compound & symmetry & case & theory & work function Φ [eV] \\
\hline
CuLaCa$_2$(110) & P4mm & 5.1 Å thin film & HISS+SOC & 2.78 \\
AuPtTi & - & (001)-cut slab, around 8 Å in thickness, indices relative to the ordered structure's axes, outermost Au exchanged for Ag & DFT (PBEsol) & 4.63 \\
MgPdAuZn & F-43m & (110) surface, 8.8 Å film & DFT-LDA & 4.62 \\
AlZnNi$_4$(100) & C2/m & 15.3 Å thin film & GAM & 4.31 \\